With ωB97M-V//r²SCAN+rVV10, we obtain for the etch step (*O)SiF3 + H2O(g) → *OH + SiF3(OH)(g) (H2O breaking the last Si-O back bond; once the site has reacted with 2 HF) on α-cristobalite SiO2(101) with 4.9 single silanols per nm² (1.63 nm² cell) (remark: r2SCAN+rVV10 missed its lab check on barriers) a ΔE‡ relative to the adsorbed state of 1.41 eV, a TS energy relative to separated reactants of 0.78 eV and an E_TS − E_products(ads) of 1.05 eV.
Calculations on the reaction H* + H* → H2(g) (recombinative desorption) at the two atoms of one dimer (Ge-H and Ge-H) on otherwise clean Si(001)-2×1 (2.36 nm² cell) with r²SCAN+rVV10 (remark: this method missed its lab check on barriers; a higher saddle may lie on the way; other bonds change too; the surface rearranged as it relaxed) yield a forward reaction barrier, E_a,fwd of 2.02 eV and a barrier for the back reaction of the adsorbed products of 0.77 eV.
Calculations on the reaction SiCl2(g) + H* → SiHCl2* (insertion in a surface bond) at a surface Si atom on H-covered Si(001)-2×1, strained by +1.5% in its plane (2.44 nm² cell) with rev-vdW-DF2//r²SCAN+rVV10 (remark: not checked against measurements) yield a transition-state energy relative to the adsorbed state of 0.68 eV, a transition state energy with respect to the isolated reactants of 0.08 eV, a reverse activation energy of 1.83 eV and an effective energy barrier (largest climb from any state to any later state on the path) of 0.68 eV.
With rev-vdW-DF2//r²SCAN+rVV10, we obtain for the reaction [C5H4N]* + Mo(NtBu)2(NMe2)2 → NMe2* + [C5H4N]Mo(NtBu)2(NMe2)* (Mo(NtBu)2(NMe2)2 = bis(tert-butylimido)bis(dimethylamido)molybdenum) at a full inhibitor layer of pyridine (bound by pyridine → C5H4N* + ½ H2; 4.6 per nm²), less one molecule per cell, on bare (110) face of molybdenum (1.54 nm² cell) (remark: not checked against measurements; from a constrained structure, not a true saddle; its electronic state is in doubt) a ΔE‡ (from the adsorbed state) of 2.09 eV.